DFT results

| formula | system | method | remark | quadrupole coupling C_Q of ¹⁷O [MHz] |
|---|---|---|---|---|
| amorphous InGaZnO4 | O atom (bonded to 1 In and 2 Zn at 1.93 to 2.12 Å), defect-free, quenched sample 3 | HSE06 on r²SCAN geometries | such values missed their lab check; a learned potential made the glass | 4.42 |